Calculated properties

reaction W(CH3)6* → W(CH3)5* + CH3* on Si-terminated tetragonal WSi2(112) precovered with 7.2 H per nm², supercell area of 1.24 nm² / rev-vdW-DF2 / TS W···C distance (bond cleavage): 2.44 Å / imaginary frequency of the transition state (magnitude, rigid slab): 383 cm^-1 / net Bader charge of the adsorbate at the transition state: -0.02 e / ZPE(TS) − ZPE(reactant state): -0.02 eV
CH3CH2OH* → CH2CH2OH* + H* on Ru(0001) at a p-cymene precoverage of 0.6 nm⁻², 1.59 nm² cell, cymene: p-cymene / harmonic transition-state theory on optB88-vdW//rev-vdW-DF2 (remark: the same calculation in rev-vdW-DF2 missed its lab check on clean surfaces' barriers) / log10(k_f/s⁻¹) at 200 °C: 5.3 / log10(k_f/s⁻¹) at 300 °C: 6.5 / log10(k_f/s⁻¹) at 400 °C: 7.4 / log₁₀(k_−1/s⁻¹), reverse step, per site with θ = 1 for each reacting adsorbate, T = 300 °C: 6.2
reaction Ir(MeCp)(cod)* + O* → Ir(MeCp)* + cyclo[CH(O)CH2CH2CHCHCH2CH2CH]* on Ir(211), cod: 1,5-cyclooctadiene / harmonic transition-state theory on r²SCAN+rVV10//rev-vdW-DF2 (remark: the same calculation in rev-vdW-DF2 missed its lab check on barriers; an adsorbate's ring lies on the surface, and has nearly left its metal; a much lower path may exist) / log10 of the site-normalized forward rate constant in s⁻¹ at unit coverages, 200 °C: -20.0 / log10 of the site-normalized forward rate constant in s⁻¹ at unit coverages, 300 °C: -13.9 / log10 of the site-normalized forward rate constant in s⁻¹ at unit coverages, 400 °C: -9.7
interstitial F in the subsurface of Sc-terminated ScSi(010), axes c < a < b, 1.7 F atoms/nm², most stable site 2.15–4.3 Å below the surface / rev-vdW-DF2 / wavenumber ν̃ of the lowest of three localised fluorine vibrations in a static lattice: 289 cm^-1 / F vibrational frequency (second highest of three modes, frozen lattice): 320 cm^-1 / highest of the three vibrational frequencies of F (host atoms fixed): 326 cm^-1
amorphous In-Ga-Zn oxide (In:Ga:Zn = 2:3:1), O atom (bonded to 1 In and 2 Ga; 3.31 Å from the defect) (the higher in coupling of 2 such) at interstitial H (charge -1; as a hydroxyl; nearest metals Ga at 2.4 Å, Ga at 2.5 Å, In at 2.6 Å, Ga at 2.8 Å and In at 3.2 Å) / HSE06 on r²SCAN geometries (remark: such values missed their lab check; a learned potential made the glass; the structure isn't a minimum in HSE06; metals trap two of the electrons, and in HSE06 such forms are almost never as stable as charge +1) / C_Q (e²qQ/h) of ¹⁷O: 6.74 MHz
rutile SnO2 (P42/mnm, no. 136), (In_Sn + Al_Sn) complex, ground-state configuration in each charge state / r2SCAN (remark: the pair may not be bound; not checked against measurements) / charge-state transition level (-/2-) referenced to the VBM: 0.64 eV / linear pressure coefficient of ε(-1/-2) − E_VBM: 5 meV/GPa / pressure coefficient of the (-1/-2) transition level relative to the conduction band, as depth below the CBM: 48 meV/GPa
Ti(CH3NCH2)(N(CH3)2) adsorbate on the Si/Ti-terminated (0001) surface of Ti5Si3 / optB88-vdW//rev-vdW-DF2 (remark: the same calculation in rev-vdW-DF2 missed its lab check; the program warned about an electronic state) / E_form using solid Ti and CH4, NH3 and H2 gases as references: 0.02 eV
non-crystalline Ga2O3, O atom (neighbours Ga at 1.86 Å (which has 4 O), Ga at 1.90 Å (5 O), Ga at 2.02 Å (6 O)), pristine, quenched model 8 / r²SCAN ΔSCF (remark: not checked against measurements; a learned potential made the glass) / O 1s BE shift vs. mean O BE of the defect-free film: -0.01 eV
N on O's site near the interface of amorphous HfO2 on amorphous InGa3Zn2O8, 5.5 Å into the amorphous HfO2 from interface 1, at a site bonded to 4 Hf / TASK (remark: one site in one model; includes a wider rearrangement of the stack; not converged with the cell's size; the same calculation in HSE06 missed its lab check) / effective electron correlation energy, U_eff, of the defect in charge state +4: -0.14 eV / effective electron correlation energy, U_eff, of the defect in charge state +3: 0.37 eV
bare anatase TiO2(101), N atom (in C8H24N4Ta; bonded to 2 C and Ta) of the adsorbed product of the step Ta(NMe2)5 → Ta(NMe2)4* + NMe2*, coverage 0.86 per nm² / HSE06 ΔSCF on r²SCAN+rVV10 geometries (remark: not checked against measurements; the product may have lower forms) / N 1s core-level shift vs. N bonded to 2 C and Ta in gas-phase Ta(NMe2)5, averaged over 5 such atoms: 1.05 eV
monoclinic P21/c Hf0.5Zr0.5O2, ε_xx = ε_yy = -1% referred to the polar phase's (011) plane, this phase's own lowest-energy orientation, one SQS realization, Hf16Zr16O64 / HSE06 on r²SCAN+rVV10 geometries (remark: not checked against measurements) / computed E_gap: 5.6 eV
bare Cu2O (111) substrate, C atom (in C3H9Si; bonded to 3 H and Si; one of 3 alike) of reacted SiHMe3 (split into C3H9Si (on O) and OH (with O from the slab, with no bond to the surface)), adsorbed at an areal density of 0.81/nm² / HSE06 ΔSCF on r²SCAN+rVV10 geometries (remark: not checked against measurements; another termination may be more stable; the surface is metastable, as it has a lower form; includes a rearrangement of the slab; other products may be lower) / core-level C 1s binding-energy shift (relative to C bonded to 3 H and Si in gaseous SiHMe3): -0.40 eV